First-principles data

| Compound | System | Theory | Remark | Result |
|---|---|---|---|---|
| amorphous SiO2 (densified) | one HCl molecule, lowest-energy interstitial site of one cell, centre 2.73 Å from the nearest pristine host atom, shortest contact with the host H···O 1.70 Å, static configuration | r2SCAN+rVV10 | the glass is a bond-switching model; for the intact gas, which may also react with the glass | overall charge on the molecule by Bader partitioning -0.01 e; bond distance within the molecule 1.305 Å; maximum displacement d_max of any glass atom 0.20 Å; deformation energy of the glass 0.16 eV |
| amorphous SiN:H containing 20 at.% hydrogen (modeled as Si44N62H26) | one CO molecule, lowest-energy interstitial site of one cell, centre 2.11 Å from the nearest pristine host atom, shortest contact with the host C···H 2.05 Å, static configuration | r2SCAN+rVV10 | the glass is a bond-switching model; for the intact gas, which may also react with the glass | overall charge on the molecule by Bader partitioning -0.08 e; bond distance within the molecule 1.142 Å; maximum displacement d_max of any glass atom 0.34 Å; deformation energy of the glass 0.15 eV |
| organosilicate glass (SiCOH) with two methyl groups to three Si (modelled as Si27C18O45H54) | one HF molecule, at one cell's lowest site, centred 2.59 Å from the nearest atom of the undisturbed glass, closest contact H to O 1.72 Å, at rest | r2SCAN+rVV10 | the glass is a bond-switching model | overall charge on the molecule by Bader partitioning -0.04 e; bond distance within the molecule 0.952 Å; maximum displacement d_max of any glass atom 0.15 Å; deformation energy of the glass 0.05 eV |
| amorphous Si4O5N2 | one H2O molecule, at one cell's lowest site, centred 2.36 Å from the nearest atom of the undisturbed glass, closest contact H to O 1.34 Å, at rest | r2SCAN+rVV10 | a learned potential made the glass; bonds of the glass change; for the intact gas, which may also react with the glass | overall charge on the molecule by Bader partitioning -0.05 e; maximum intramolecular bond length d_max 1.068 Å; maximum displacement d_max of any glass atom 0.97 Å; deformation energy of the glass 1.93 eV |
| organosilicate glass (SiCOH) with one methyl group to each Si (modelled as Si22C22O33H66) | one HF molecule, at one cell's lowest site, centred 2.32 Å from the nearest atom of the undisturbed glass, closest contacts H to O 1.62 Å and F to H 2.41 Å, at rest | r2SCAN+rVV10 | the glass is a bond-switching model | overall charge on the molecule by Bader partitioning -0.05 e; bond distance within the molecule 0.960 Å; maximum displacement d_max of any glass atom 0.26 Å; deformation energy of the glass 0.06 eV |
| a-C:H with a hydrogen content of 36 at.% (simulation cell C96H54) | one triplet O2 molecule, lowest-energy interstitial site of one cell, centre 2.88 Å from the nearest pristine host atom, shortest contact with the host O···H 2.67 Å, static configuration | r2SCAN+rVV10 | the glass is a bond-switching model; the search can miss sites where the gas takes an electron or reacts; another electronic state may be lower | overall charge on the molecule by Bader partitioning -0.06 e; spin moment on the molecule normalized to the free-molecule value 0.97; bond distance within the molecule 1.232 Å; maximum displacement d_max of any glass atom 0.01 Å; deformation energy of the glass 0.00 eV |
| amorphous HfSiO4 | one N2 molecule, at one cell's lowest site, centred 2.97 Å from the nearest atom of the undisturbed glass, closest contact N to Hf 2.65 Å, at rest | r2SCAN+rVV10 | a learned potential made the glass | overall charge on the molecule by Bader partitioning -0.01 e; bond distance within the molecule 1.111 Å; maximum displacement d_max of any glass atom 0.24 Å; deformation energy of the glass 0.10 eV |
| amorphous SiOCN with 11% H (modelled as Si40O40N18C10H14) | one NO molecule, at one cell's bottleneck, in a ring of 9 Si, 2 C, 4 N and 3 O atoms, centred 1.96 Å from the nearest atom of the undisturbed glass, closest contact N to H 2.33 Å, at the transition state | r2SCAN+rVV10 | the glass is a bond-switching model; the search can miss sites where the gas takes an electron or reacts | overall charge on the molecule by Bader partitioning -0.07 e; spin moment on the molecule normalized to the free-molecule value 0.96; bond distance within the molecule 1.170 Å; maximum displacement d_max of any glass atom 1.41 Å; deformation energy of the glass 0.43 eV |
| SiO2 (amorphous, Si:OH = 6:1, model formula Si36O75H6) | one HCl molecule, transition-state structure in the ring of 10 Si and 10 O forming one cell's limiting constriction, whose centre lies 0.68 Å from the nearest atom of the undistorted network, shortest contact 1.56 Å from guest H to host O | r2SCAN+rVV10 | the glass is a bond-switching model; the top is approximate, as no saddle converged | overall charge on the molecule by Bader partitioning -0.01 e; bond distance within the molecule 1.335 Å; maximum displacement d_max of any glass atom 1.59 Å; deformation energy of the glass 1.69 eV |
| hydrogenated amorphous silicon, with 10% H (modelled as H12Si108) | one HF molecule, at one cell's lowest site, centred 2.31 Å from the nearest atom of the undisturbed glass, closest contact H to H 1.51 Å, at rest | r2SCAN+rVV10 | a learned potential made the glass; for the intact gas, which may also react with the glass | overall charge on the molecule by Bader partitioning -0.08 e; bond distance within the molecule 0.951 Å; maximum displacement d_max of any glass atom 0.11 Å; deformation energy of the glass 0.02 eV |
| amorphous silicon oxycarbide with 9% C and no H (modelled as Si42C10O64) | one Cl2 molecule, at one cell's lowest site, centred 3.19 Å from the nearest atom of the undisturbed glass, closest contact Cl to O 3.22 Å, at rest | r2SCAN+rVV10 | the glass is a bond-switching model; for the intact gas, which may also react with the glass | overall charge on the molecule by Bader partitioning 0.01 e; bond distance within the molecule 1.984 Å; maximum displacement d_max of any glass atom 0.02 Å; deformation energy of the glass 0.00 eV |
| Si2N2O (amorphous) | one N2 molecule, lowest-energy interstitial site of one cell, centre 2.62 Å from the nearest pristine host atom, shortest contact with the host N···O 2.55 Å, static configuration | r2SCAN+rVV10 | a learned potential made the glass; for the intact gas, which may also react with the glass | overall charge on the molecule by Bader partitioning -0.03 e; bond distance within the molecule 1.113 Å; maximum displacement d_max of any glass atom 0.12 Å; deformation energy of the glass 0.07 eV |
| organosilicate glass (SiCOH) with 25% of its bridges as Si-CH2-Si (Si32C16O48H32 model) | one triplet O2 molecule, at one cell's bottleneck, in a ring of 8 Si, 2 C and 6 O atoms, centred 1.67 Å from the nearest atom of the undisturbed glass, closest contact O to H 2.32 Å, at the transition state | r2SCAN+rVV10 | the glass is a bond-switching model; the search can miss sites where the gas takes an electron or reacts | overall charge on the molecule by Bader partitioning -0.04 e; spin moment on the molecule normalized to the free-molecule value 0.99; bond distance within the molecule 1.224 Å; maximum displacement d_max of any glass atom 1.27 Å; deformation energy of the glass 0.35 eV |